DFT results

compound  system  method  remark  Arrhenius Ea for molecular desorption at 250 °C [eV]  base-10 logarithm of the rate constant for desorption of the intact molecule in s⁻¹ at 150 °C  base-10 logarithm of the rate constant for desorption of the intact molecule in s⁻¹ at 250 °C  base-10 logarithm of the rate constant for desorption of the intact molecule in s⁻¹ at 350 °C
a-HfO2 with a surface OH coverage of 6.7 per nm²  (cyclopentadienyl)indium adsorbed on a full inhibitor layer of (dimethylamino)trimethylsilane (bound by SiMe3(NMe2) + H* → SiC3H9* + C2H7N; 2.5 per nm²), less one molecule per cell,, 1.19 nm² cell  transition-state theory on rev-vdW-DF2//r²SCAN+rVV10  not checked against measurements; one patch of a glass that a learned potential made; with estimated vibrations  0.50  10.1  11.3  12.1